transition-state theory on r2SCAN+rVV10 predicts that the reaction Mo(CO)6 → Mo(CO)5* + CO* at a full inhibitor layer of hexanethiol (bound by HexSH → C6H13S* + ½ H2; 5.6 per nm²), less one molecule per cell, on pristine TiN(100) (lateral cell area 1.78 nm², under 10 Pa of gas) (remark: not checked against measurements; from a constrained structure, not a true saddle; with estimated vibrations) has a log10(ν / s⁻¹) of the reaction out of the adsorbed state at 250 °C of 10.6 and a log10 of the surface reaction rate constant relative to the adsorbed state, k in s⁻¹, T = 250 °C of -48.5.
transition-state theory on r2SCAN+rVV10 predicts that the reaction O-H* + Mo(MeCp)(CO)2(NO) → O-Mo(CO)2(NO)* + MeCpH (Mo(MeCp)(CO)2(NO) = dicarbonyl(methylcyclopentadienyl)(nitrosyl)molybdenum) at a full inhibitor layer of acetic acid (bound by AcOH + OH* → C2H3O2* + H2O; 3.4 per nm²), less one molecule per cell, on amorphous SiO₂ film surface with an areal OH density of 4.1/nm² (lateral cell area 1.45 nm², under 10 Pa of gas) (remark: not checked against measurements; a higher saddle may lie on the way; an unconfirmed saddle; one patch of a glass that a learned potential made; the slab has a lower form; with estimated vibrations) has a log10(ν / s⁻¹) of the reaction out of the adsorbed state at 250 °C of 12.5 and a log10 of the surface reaction rate constant relative to the adsorbed state, k in s⁻¹, T = 250 °C of -3.1.
transition-state theory on r2SCAN+rVV10 gives the reaction O-H* + Hf(NMe2)4 → O-Hf(NMe2)3* + HNMe2 (Hf(NMe2)4 = tetrakis(dimethylamido)hafnium) at a full inhibitor layer of butanethiol (bound by BuSH + OH* → C4H9S* + H2O; 5.5 per nm²), less one molecule per cell, on hydroxyl-covered wurtzite ZnO(0001) (bridging OH coverage 5.6 nm⁻²) (lateral cell area 1.44 nm², under 10 Pa of gas) (remark: not checked against measurements; a higher saddle may lie on the way; the polar slab has an unscreened field; with estimated vibrations) a log10(ν / s⁻¹) of the reaction out of the adsorbed state at 250 °C of 7.7.
transition-state theory on r2SCAN+rVV10 gives the reaction Co(CO)3(NO) → Co(CO)3* + NO* at a full inhibitor layer of aniline (bound by aniline → C6H6N* + ½ H2; 5.4 per nm²), less one molecule per cell, on clean (111) surface of copper (lateral cell area 1.48 nm², under 10 Pa of gas) (remark: not checked against measurements; from a constrained structure, not a true saddle; the top may be a constrained point on the way into the layer; with estimated vibrations) a log10(ν / s⁻¹) of the reaction out of the adsorbed state at 250 °C of 12.1 and a log10 of the surface reaction rate constant relative to the adsorbed state, k in s⁻¹, T = 250 °C of 2.2.
transition-state theory on r2SCAN+rVV10 gives the reaction O-H* + MoCp2H2 → O-MoH2(C5H5)* + CpH (MoCp2H2 = bis(cyclopentadienyl)dihydridomolybdenum) on amorphous Ta₂O₅ film surface with an areal OH density of 4.7/nm² (lateral cell area 1.27 nm², under 10 Pa of gas) (remark: this method missed its lab check on sticking probabilities; one patch of a glass that a learned potential made; the slab has a lower form; with estimated vibrations) a log10(ν / s⁻¹) of the reaction out of the adsorbed state at 250 °C of 12.9 and a log10 of the surface reaction rate constant relative to the adsorbed state, k in s⁻¹, T = 250 °C of -6.2.
transition-state theory on r2SCAN+rVV10 predicts that the reaction O-H* + LaCp3 → O-La(C5H5)2* + CpH (LaCp3 = tris(cyclopentadienyl)lanthanum) at a full inhibitor layer of aniline (bound by aniline + OH* → C6H6N* + H2O; 4.2 per nm²), less one molecule per cell, on amorphous HfO₂ film surface with an areal OH density of 6.7/nm² (lateral cell area 1.19 nm², under 10 Pa of gas) (remark: not checked against measurements; a surface atom is drawn up, over an unknown barrier; an unconfirmed saddle; one patch of a glass that a learned potential made; with estimated vibrations) has a log10(ν / s⁻¹) of the reaction out of the adsorbed state at 250 °C of 13.7 and a log10 of the surface reaction rate constant relative to the adsorbed state, k in s⁻¹, T = 250 °C of -7.1.
transition-state theory on r2SCAN+rVV10 predicts that the reaction [C5H14NSi]* + Hf(NMe2)4 → NMe2* + [C5H14NSi]Hf(NMe2)3* (Hf(NMe2)4 = tetrakis(dimethylamido)hafnium) at a full inhibitor layer of (dimethylamino)trimethylsilane (bound by SiMe3(NMe2) → SiC5H14N* + ½ H2; 1.9 per nm²) on distorted bare cubic TaN(100) surface (lateral cell area 1.54 nm², under 10 Pa of gas) (remark: not checked against measurements; an upper limit; from a constrained structure, not a true saddle; its electronic state is in doubt; the ideal slab's distortion is peculiar to this cell; the true top may be higher; with estimated vibrations) has a log10(ν / s⁻¹) of the reaction out of the adsorbed state at 250 °C of 6.6 and a log10 of the surface reaction rate constant relative to the adsorbed state, k in s⁻¹, T = 250 °C of -18.5.
transition-state theory on r2SCAN+rVV10 gives the reaction N-H* + Ru(PhEt)(Et-chd) → N-Ru(Et-chd)(PhEt·H)* (Ru(PhEt)(Et-chd) = (1-ethyl-1,4-cyclohexadiene)(ethylbenzene)ruthenium) on amorphous Si₃N₄ surface with 4.3 F atoms and 4.3 NH groups per nm² (lateral cell area 1.16 nm², under 10 Pa of gas) (remark: this method missed its lab check on sticking probabilities; a higher saddle may lie on the way; a lower path may exist; crowded by its periodic images; its edge-sharing tetrahedra may be unusually reactive; one patch of a glass that a learned potential made; the slab has a lower form; with estimated vibrations) a log10(ν / s⁻¹) of the reaction out of the adsorbed state at 250 °C of 13.4 and a log10 of the surface reaction rate constant relative to the adsorbed state, k in s⁻¹, T = 250 °C of -8.4.